Calculated properties

1. (111) PaSi surface in Cmcm: r²SCAN surface energy 1.42 J m⁻²
2. AcAl2 in P6/mmm: r²SCAN average volume per atom 28.1 Å^3/atom
3. GaN:As: VASP (HSE06 on PBE+U geometries) trap energy E_T − E_V 0.5868 eV, base-10 logarithm of the hole capture coefficient -6.92 cm³/s, DLTS peak temperature T_m 284 K, PL energy 2.40 eV
4. LaTi3SnSb3 in Fmmm: r2SCAN, for its lowest face surface energy γ 0.39 J m⁻², work function Φ 2.81 eV
5. Ra5Sc4O11 in I4/mmm: r²SCAN net magnetization 0.00 Bohr magnetons per atom
6. Si: silicon with 1 Ga, 1 N and 2 H added, and 1 Si removed, structure c40603: our DFT code (PBEsol) E_rel (start = 0) -3.17 eV
7. layer of sphalerite-structure SiC 10 micrometres thick containing 7 × 10¹⁵ dopants per cubic centimetre: Quantum ESPRESSO (PBE) (remark: an upper limit) base-10 logarithm of the tunnel current density at breakdown -20 A/cm²
8. ZnTe with 40% CdTe, doped with 10^17.25 cm⁻³ Li, grown at 620 °C with anion share 1: HSE (33% exact exchange) defect energies in mass action (remark: in holes, at the solubility limit) common logarithm of the doping limit per cubic centimetre 18.87
9. Rb2PdBr4 (rubidium tetrabromopalladate(II)) in P4/mmm: HSE theoretical band-gap energy 2.67 eV
10. YbCu4Ag in F-43m: r²SCAN density 10.07 g/cc, decomposition energy (negative if stable) -11 meV/atom, cohesive energy of the solid 3.59 eV per atom, D(E_F) 0.71 per eV per atom
11. Ba2Rh in Cmcm: GGA-PBE average volume per atom 40.9 Å^3/atom
12. KLiO in P4/nmm: r²SCAN enthalpy of formation -1.56 eV per atom
13. In4PAs3 on Al3GaSb4 at −1% strain, cation first, with Ge–Ge pairs: our DFT code (LDA) (remark: positive if it keeps its carrier in the second material) valence band offset (VBO) 0.551 eV, conduction-band offset ΔE_c -1.17 eV
14. TlMnSbO6 in P312: two-component LDA lifetime of delocalized positrons in the perfect lattice 166 ps
15. LaCu2P2 in I4/mmm: r²SCAN enthalpy of formation -0.84 eV per atom
16. ThInPo in I4/mmm: r²SCAN density 9.88 g/cc, cohesive energy of the solid 4.28 eV per atom, D(E_F) 0.568 per eV per atom
17. (001) KRh2Sb2 surface in I4/mmm: r2SCAN+rVV10 surface energy 0.42 J m⁻²
18. (110) LaAlN2 surface in I-42d: r2SCAN+rVV10 VBM depth below vacuum 3.38 eV
19. LaNi2B2 in I4/mmm: r²SCAN density 6.86 g/cc, decomposition energy (negative if stable) 96 meV/atom, cohesive energy of the solid 5.52 eV per atom, D(E_F) 0.67 per eV per atom
20. NbIrGe in Pnma, compare: structure: PBEsol against the same structure PBEsol energy relative to the lower-energy structure in its trial report 34 meV/atom
21. ScHf10N12 in R3m, compare: mixture: BEEF-vdW energy of formation ΔE_f at the BEEF-vdW level -1.578 eV per atom, Bayesian error estimate for the energy of formation (BEEF-vdW) 0.228 eV per atom, uncertainty in the energy above the competing-phase mixture 15 meV/atom, proportion of ensemble members predicting it to be more stable than the competing-phase mixture 0.0 %
22. ⅔ H + ⅓ OH on diamond (111) at −1.5% strain: GGA-PBEsol surface grafting energy 0.310 eV per site
23. MnClF in R-3m: r2SCAN+rVV10 average volume per atom 16.9 Å^3/atom
24. Mg2Ni2GeSi in P4/nmm: r²SCAN net magnetization 0.00 Bohr magnetons per atom